DFT-PBEsol run on HfZrMnFe (F-43m), neutral Zr-on-Mn antisite, 32-atom cell finished: average outward displacement of the defect's nearest neighbors = 0.113 angstrom, largest displacement of a host atom = 0.120 angstrom
DFT-PBEsol run on Zr2TiMnS6 (R3), neutral V_S (site 2 of 2), 30-atom supercell finished: average outward displacement of the defect's nearest neighbors = 0.250 angstrom, largest displacement of a host atom = 0.379 angstrom
DFT-r2SCAN run on Zr5BN4 (I4/m), neutral V_N, 30-atom supercell finished: average outward displacement of the defect's nearest neighbors = 0.080 angstrom, largest displacement of a host atom = 0.101 angstrom
DFT-PBEsol run on Y6UO12 (R-3), neutral Y vacancy, 38-atom cell finished: average outward displacement of the defect's nearest neighbors = 0.202 angstrom, largest displacement of a host atom = 0.273 angstrom
DFT-r2SCAN run on Fe3Co3Ga2 (Pmmm), neutral Co-on-Ga antisite, 32-atom cell finished: average outward displacement of the defect's nearest neighbors = -0.047 angstrom, largest displacement of a host atom = 0.067 angstrom
DFT-r2SCAN run on Y3Sc5N8 (Pm), neutral Y-on-Sc antisite (site 3 of 5), 32-atom cell finished: average outward displacement of the defect's nearest neighbors = 0.061 angstrom, largest displacement of a host atom = 0.074 angstrom
DFT-r2SCAN run on Sc4AsBi3 (Cmmm), neutral V_Bi (site 2 of 2), 32-atom supercell finished: average outward displacement of the defect's nearest neighbors = -0.025 angstrom, largest displacement of a host atom = 0.053 angstrom
DFT-r2SCAN run on ordered Hf2In0.5Ga0.5 (P4/mcc), neutral V_In, 24-atom supercell finished: average outward displacement of the defect's nearest neighbors = -0.031 angstrom, largest displacement of a host atom = 0.213 angstrom
DFT-r2SCAN run on cubic antiperovskite Ca3SiO, neutral V_Si, 40-atom supercell finished: average outward displacement of the defect's nearest neighbors = 0.071 angstrom, largest displacement of a host atom = 0.071 angstrom
DFT-r2SCAN run on Sc2ZrPd (P4/mmm), neutral V_Sc, 32-atom supercell finished: average outward displacement of the defect's nearest neighbors = 0.014 angstrom, largest displacement of a host atom = 0.194 angstrom
DFT-r2SCAN run on ordered PtGe0.5Si0.5 (Pmc21), neutral V_Pt (site 2 of 4), 32-atom supercell finished: average outward displacement of the defect's nearest neighbors = -0.109 angstrom, largest displacement of a host atom = 0.210 angstrom
DFT-r2SCAN run on Cd4HgTe5 (Cm), neutral Hg-on-Te antisite (site 5 of 5), 30-atom cell finished: average outward displacement of the defect's nearest neighbors = 0.051 angstrom, largest displacement of a host atom = 0.329 angstrom
DFT-r2SCAN run on WCo4NiSi9 (R3m), neutral Si vacancy (site 2 of 9), 45-atom cell finished: average outward displacement of the defect's nearest neighbors = -0.123 angstrom, largest displacement of a host atom = 0.136 angstrom
DFT-PBEsol run on In4Ga3P6As (Cm), neutral Ga-on-In antisite (site 4 of 4), 42-atom cell finished: average outward displacement of the defect's nearest neighbors = -0.142 angstrom, largest displacement of a host atom = 0.169 angstrom
DFT-r2SCAN run on Ta3Mo5 (R3m), neutral V_Ta (next to 4 Mo and 4 Ta), 32-atom supercell finished: average outward displacement of the defect's nearest neighbors = -0.067 angstrom, largest displacement of a host atom = 0.135 angstrom
DFT-HSE06 run on MgB2GeO6 (R-3), neutral V_B, 40-atom supercell finished: average outward displacement of the defect's nearest neighbors = 0.174 angstrom, largest displacement of a host atom = 0.197 angstrom
DFT-r2SCAN run on La2Rh3ZnP4 (P-4m2), neutral Rh vacancy (5-fold site), 30-atom cell finished: average outward displacement of the defect's nearest neighbors = 0.079 angstrom, largest displacement of a host atom = 0.302 angstrom
DFT-r2SCAN run on Nb2PtPd9 (P4/mmm), neutral Pt_Pd (site 3 of 4), 24-atom supercell finished: average outward displacement of the defect's nearest neighbors = 0.004 angstrom, largest displacement of a host atom = 0.012 angstrom
DFT-r2SCAN run on La2PtPd5 (Pbam), neutral V_La, 32-atom supercell finished: average outward displacement of the defect's nearest neighbors = -0.123 angstrom, largest displacement of a host atom = 0.173 angstrom
DFT-r2SCAN run on MoPd4 (I4/m), neutral Pd_Mo, 30-atom supercell finished: average outward displacement of the defect's nearest neighbors = 0.032 angstrom, largest displacement of a host atom = 0.040 angstrom
DFT-r2SCAN run on Na2SrSnI6 (R3), neutral V_Na (site 1 of 2), 40-atom supercell finished: average outward displacement of the defect's nearest neighbors = 0.025 angstrom, largest displacement of a host atom = 0.193 angstrom
DFT-r2SCAN run on Cd4HgZnS6 (P3m1), neutral Hg_S (site 5 of 6), 36-atom supercell finished: average outward displacement of the defect's nearest neighbors = 0.233 angstrom, largest displacement of a host atom = 0.443 angstrom
DFT-r2SCAN run on TiVWSi6 (P2), neutral Vac_W, 36-atom supercell finished: average outward displacement of the defect's nearest neighbors = -0.071 angstrom, largest displacement of a host atom = 0.158 angstrom
DFT-r2SCAN run on Mn6N (C2/m), neutral V_N, 28-atom supercell finished: average outward displacement of the defect's nearest neighbors = -0.088 angstrom, largest displacement of a host atom = 0.109 angstrom
DFT-r2SCAN run on V16SiC4 (C2/m), neutral Vac_V (site 3 of 6), 42-atom supercell (remark: doubtful: a label or description may not fit the structure that was computed) finished: average outward displacement of the defect's nearest neighbors = 0.108 angstrom
DFT-r2SCAN run on Hf4AuGeN2 (P-6m2), neutral V_Au, 32-atom supercell finished: average outward displacement of the defect's nearest neighbors = -0.021 angstrom, largest displacement of a host atom = 0.044 angstrom
DFT-r2SCAN run on HfZrSn (Pnma), neutral V_Sn, 24-atom supercell finished: average outward displacement of the defect's nearest neighbors = -0.044 angstrom, largest displacement of a host atom = 0.176 angstrom
DFT-r2SCAN run on Sr6IrPt (P-31c), neutral Pt_Ir, 32-atom supercell finished: average outward displacement of the defect's nearest neighbors = 0.053 angstrom, largest displacement of a host atom = 0.054 angstrom
DFT-r2SCAN run on Hf7TaC6N2 (Cm), neutral Ta_Hf (site 6 of 7), 48-atom supercell finished: average outward displacement of the defect's nearest neighbors = -0.041 angstrom, largest displacement of a host atom = 0.048 angstrom
DFT-PBEsol run on UPdIn (P31m), neutral V_In, 27-atom supercell finished: average outward displacement of the defect's nearest neighbors = -0.085 angstrom, largest displacement of a host atom = 0.201 angstrom
DFT-r2SCAN run on Ti4AuAg (P4/mmm), neutral V_Ti (next to 4 Au and 8 Ti), 24-atom supercell finished: average outward displacement of the defect's nearest neighbors = -0.040 angstrom, largest displacement of a host atom = 0.094 angstrom
DFT-r2SCAN run on La2Rh3Co2B4 (Fmmm), neutral B_Co, 33-atom supercell finished: average outward displacement of the defect's nearest neighbors = -0.102 angstrom, largest displacement of a host atom = 0.108 angstrom